First-principles data

Compound  Symmetry  System  Method  Remark  Result
Ag11CuSn3Sb  #25  -  r2SCAN+SOC  -  density of states within about 0.4 eV of the Fermi level 0.256 states/eV per atom
Fe3Co  #139  neutral Co_{Fe} defect (site 3 of 3), 32-atom cell  r2SCAN meta-GGA  -  density of states within about 0.4 eV of the Fermi level 0.382 states/eV per atom; spin polarisation near the Fermi level -33.43 %; net spin moment of the cell 76.85 μB; largest spin moment on one atom 2.804 μB
Sc8GeAs5  #82  Y_{Sc} defect (site 2 of 2), 1 in 16  HSE06 hybrid DFT  -  density of states within about 0.4 eV of the Fermi level 0.755 states/eV per atom
ZrTiSe4  P2/m  Sc substituting for Ti, 1 in 4  HSE06+D3(BJ)  -  density of states within about 0.4 eV of the Fermi level 0.175 states/eV per atom
Ta5NbW  #8  -  DFT (PBEsol)  -  density of states within about 0.4 eV of the Fermi level 1.142 states/eV per atom; energy of mixing from Ta6W and Nb6W in the C2/m structure -6.130 meV/atom
HfTi5N4  #2  -  DFT (PBEsol)  -  density of states within about 0.4 eV of the Fermi level 0.539 states/eV per atom
LaAu10Ag2  P-1  Ni substituting for Au (site 5 of 6), 1 in 20  HSE06 hybrid DFT  -  density of states within about 0.4 eV of the Fermi level 0.261 states/eV per atom
HfTaS2Se2  #8  As_{Se} defect (next to 3 Ta), 1 in 12  optB88-vdW  -  density of states within about 0.4 eV of the Fermi level 0.326 states/eV per atom
YPd3Ga4  #123  Si_{Ga} defect, 1 in 16  r2SCAN+D3(BJ)  -  density of states within about 0.4 eV of the Fermi level 0.433 states/eV per atom
Y6Al2N  #225  neutral V_{N} defect, 36-atom cell  DFT-LDA  -  density of states within about 0.4 eV of the Fermi level 0.876 states/eV per atom
Ca5Ag3  #69  neutral V_{Ag} defect (10-fold site), 32-atom cell  r2SCAN-L  -  density of states within about 0.4 eV of the Fermi level 0.729 states/eV per atom
NbRhAl2  Cmmm  -  revTPSS  -  density of states within about 0.4 eV of the Fermi level 0.385 states/eV per atom
Mg2FeO4  #141  neutral V_{O} defect, 28-atom cell  DFT (PBEsol)  -  density of states within about 0.4 eV of the Fermi level 0.329 states/eV per atom; spin polarisation near the Fermi level 97.91 %; net spin moment of the cell 18 μB; largest spin moment on one atom 3.446 μB
Ag2GaGeTe4  #82  neutral V_{Ga} defect, 32-atom cell  r2SCAN meta-GGA  -  density of states within about 0.4 eV of the Fermi level 0.276 states/eV per atom
C15 NbCr2  Fd-3m  As substituting for Cr, 1 in 16  r2SCAN+rVV10  -  density of states within about 0.4 eV of the Fermi level 0.910 states/eV per atom
Ta4W5  #139  Nb_{W} defect (next to 8 W), 1 in 15  HSE12s  -  density of states within about 0.4 eV of the Fermi level 0.642 states/eV per atom
RaPtBiO6  #149  -  HSE06 hybrid DFT  -  density of states within about 0.4 eV of the Fermi level 0.570 states/eV per atom
NbPt6Sn  #123  neutral Pt_{Sn} defect, 32-atom cell  HSEsol  -  density of states within about 0.4 eV of the Fermi level 0.327 states/eV per atom
ScZrRuIr  #44  -  DFT-LDA  -  density of states within about 0.4 eV of the Fermi level 0.384 states/eV per atom
Ti13Ni2  #2  -  AM05  -  density of states within about 0.4 eV of the Fermi level 1.357 states/eV per atom
elemental sodium  #229  Bi_{Na} defect, 1 in 32  v2-sregTM  doubtful: the k-mesh, or the interpolation on it, may be too coarse  density of states within about 0.4 eV of the Fermi level 0.498 states/eV per atom
Sr2Au3Ga  #25  neutral V_{Au} defect (next to 1 Au and 2 Ga), 24-atom cell  HSE06 hybrid DFT  -  density of states within about 0.4 eV of the Fermi level 0.443 states/eV per atom
Mg5Au3  #140  Zn_{Au} defect (next to 10 Mg), 5.56% Zn  DFT (PBEsol)  -  density of states within about 0.4 eV of the Fermi level 0.265 states/eV per atom
IrSn2  #225  Mg_{Sn} defect, 1 in 16  HSE06 hybrid DFT  -  density of states within about 0.4 eV of the Fermi level 0.386 states/eV per atom
Nb2MoCrN4  #12  neutral Cr_{Nb} defect, 32-atom cell  BEEF-vdW  -  density of states within about 0.4 eV of the Fermi level 0.312 states/eV per atom; spin polarisation near the Fermi level 1.12 %; net spin moment of the cell 0.165 μB; largest spin moment on one atom 2.385 μB
Mg3Y  Pm-3m  -  DFT (PBEsol)  doubtful  density of states within about 0.4 eV of the Fermi level 0.802 states/eV per atom
NbPd2  #71  In_{Nb} defect, 1 in 9  optB88-vdW  -  density of states within about 0.4 eV of the Fermi level 0.670 states/eV per atom
Rh15Ir2Pt19  #8  middle pair  HISS  -  density of states within about 0.4 eV of the Fermi level 0.995 states/eV per atom
D022 titanium trialuminide  -  In_{Ti} defect, 1 in 16  HSE12s  -  density of states within about 0.4 eV of the Fermi level 0.353 states/eV per atom
V3NiO8  #5  neutral Vac_{O} defect (site 1 of 4), 24-atom cell  DFT (PBEsol)  -  density of states within about 0.4 eV of the Fermi level 0.381 states/eV per atom; spin polarisation near the Fermi level -80.05 %; net spin moment of the cell 2.001 μB; largest spin moment on one atom 1.143 μB
YPd2Al  P63/mmc  neutral Y-on-Pd antisite, 32-atom cell  LAK  -  density of states within about 0.4 eV of the Fermi level 0.524 states/eV per atom
purple plague (gold dialuminide)  #225  Si_{Al} defect, 1 in 16  r2SCAN meta-GGA  -  density of states within about 0.4 eV of the Fermi level 0.266 states/eV per atom